According to r2SCAN+SOC, Ti incorporated on the Zr sublattice (Ti_Zr) in Sc2ZrN3 (P-3m1) (1 out of 4) has a substitution energy E_sub of 0.34 eV.
At the MACE-MPA-0 (machine-learned potential) level, Sb substituting for Sn in CaLaAuSn (F-43m) (1 in 8) shows a substitution energy E_sub of -0.59 eV.
According to r2SCAN+rVV10, S incorporated on the N sublattice (S_N) in Ti4InGeN2 (P-6m2) (1 out of 8) has a substitution energy E_sub of 2.27 eV.
At the DFT (PBEsol) level, Zr incorporated on the Gd sublattice (Zr_Gd) (3-fold site) in Gd3CI3 (P2_1/m) (1 out of 12) shows a substitution energy E_sub of 0.36 eV.
According to hybrid DFT (HSE06), Tl substituting for In in Mg6InSn (P4/mmm) (1 in 8) has a substitution energy E_sub of 0.18 eV.
At the hybrid DFT (HSE06) level, Bi incorporated on the Ge sublattice (Bi_Ge) in Pd2Ge (I4/mmm) (1 out of 8) shows a substitution energy E_sub of 1.32 eV.
At the hybrid DFT (HSE06) level, As incorporated on the Ge sublattice (As_Ge) (next to 2 Ge and 2 Sn) in SnGe (Cm) (1 out of 18) shows a substitution energy E_sub of 0.24 eV.
According to DFT (LDA), Sc substituting for Hf in a sheet of HfSn2Se6 (1 in 4) (remark: doubtful: it includes the strain energy of another functional's geometry) has a substitution energy E_sub of -0.12 eV.
According to MACE-MPA-0 (machine-learned potential), Sc incorporated on the Ta sublattice (Sc_Ta) in Ta6GaSb (Pm-3) (1 out of 24) has a substitution energy E_sub of -0.12 eV.
At the r2SCAN+D3(BJ) level, Hf substituting for V in NiV2Se6 (C2/m) (1 in 6) shows a substitution energy E_sub of -1.44 eV.
According to DFT (LDA), Te incorporated on the As sublattice (Te_As) in Rb2SnAs2 (Ibam) (1 out of 12) (remark: doubtful: it includes the strain energy of another functional's geometry) has a substitution energy E_sub of -0.14 eV.
At the OFR2 level, Mn incorporated on the Sb sublattice (Mn_Sb) (site 3 of 3) in delta-Sb2Te (1 out of 24) (remark: doubtful: it includes the strain energy of another functional's geometry) shows a substitution energy E_sub of 1.14 eV.
According to DFT (r2SCAN), Sn substituting for Ge in Cs2GeSb2 (C2/c) (1 in 6) has a substitution energy E_sub of -0.25 eV.
According to MACE-MPA-0 (machine-learned potential), Li substituting for Zn in TiZnIn2 (P4/mmm) (1 in 8) has a substitution energy E_sub of -0.46 eV.
At the r2SCAN+SOC level, As incorporated on the Si sublattice (As_Si) (next to 5 Ni, 2 Pd and 2 Pt) in PtPd2Ni5Si4 (Pm) (1 out of 8) shows a substitution energy E_sub of 1.06 eV.
At the mBEEF level, Sb incorporated on the Te sublattice (Sb_Te) (site 3 of 3) in Pt5Se7Te3 (P1) (1 out of 6) (remark: doubtful: it includes the strain energy of another functional's geometry) shows a substitution energy E_sub of -0.01 eV.
At the DFT (r2SCAN) level, Pt incorporated on the Ni sublattice (Pt_Ni) (site 2 of 2) in alpha-nickel(II) molybdate (C2/m) (1 out of 4) shows a substitution energy E_sub of 3.43 eV.
At the DFT (PBEsol) level, vanadium incorporated on the Ta sublattice (site 2 of 2) in calciotantite (CaTa4O11) (1 out of 8) shows a substitution energy E_sub of 2.54 eV.
According to r2SCAN+rVV10, Y substituting for Sr (12-fold site) in Sr3Zn2Sn2 (C2/m) (1 in 15) has a substitution energy E_sub of 0.08 eV.
According to DFT (r2SCAN), Ni incorporated on the Cr sublattice (Ni_Cr) (site 2 of 2) in Cr2WMoC4 (Pmm2) (1 out of 8) has a substitution energy E_sub of 2.24 eV.
At the BEEF-vdW level, Zn incorporated on the Al sublattice (Zn_Al) in Mg4Pt5Al (P4/mmm) (1 out of 4) (remark: doubtful: it includes the strain energy of another functional's geometry) shows a substitution energy E_sub of 1.01 eV.
At the hybrid DFT (HSE06) level, Mn substituting for W in hexagonal WC (P-6m2) (1 in 18) shows a substitution energy E_sub of 3.26 eV.
According to DFT (r2SCAN), Mo incorporated on the Si sublattice (Mo_Si) in Zr2Si (dizirconium silicide) (I4/mcm) (1 out of 8) has a substitution energy E_sub of 3.39 eV.
According to DFT (PBEsol), Y incorporated on the Zr sublattice (Y_Zr) in ZrNiGa (P-62m) (1 out of 9) has a substitution energy E_sub of 0.20 eV.
At the DFT (r2SCAN) level, Se substituting for N (next to 1 Al, 4 Sc and 1 Y) in YSc2AlN4 (Cmmm) (1 in 16) shows a substitution energy E_sub of 2.88 eV.
According to DFT (LDA), Cu incorporated on the Ru sublattice (Cu_Ru) in W2RuNi (P4/mmm) (1 out of 8) (remark: doubtful: it includes the strain energy of another functional's geometry) has a substitution energy E_sub of 0.84 eV.
At the DFT (PBEsol) level, Ta substituting for Hf in HfMn2Ga5 (C2/m) (1 in 4) (remark: doubtful: it relaxed to a cell whose proportions differ from the given one's by over 8%) shows a substitution energy E_sub of 1.11 eV.
At the HSE06+D3(BJ) level, Pb incorporated on the Sb sublattice (Pb_Sb) in SbAsTe3 (C2/m) (1 out of 6) (remark: doubtful: it includes the strain energy of another functional's geometry) shows a substitution energy E_sub of -0.11 eV.
According to DFT (r2SCAN), Se substituting for Te in Rb2Cu2HfTe4 (C222) (1 in 16) has a substitution energy E_sub of -0.55 eV.
At the r2SCAN+D4 level, In substituting for Cd (site 1 of 4) in Cd6S5Se (R3) (1 in 12) (remark: doubtful) shows a substitution energy E_sub of 1.15 eV.
At the DFT (r2SCAN) level, Si incorporated on the Ga sublattice (Si_Ga) in CrIrGa2 (Fm-3m) (1 out of 16) shows a substitution energy E_sub of 0.33 eV.
According to r2SCAN+SOC, Ti incorporated on the Sc sublattice (Ti_Sc) in Y4ScAs5 (I4/m) (1 out of 4) (remark: doubtful: it includes the strain energy of another functional's geometry) has a substitution energy E_sub of 1.71 eV.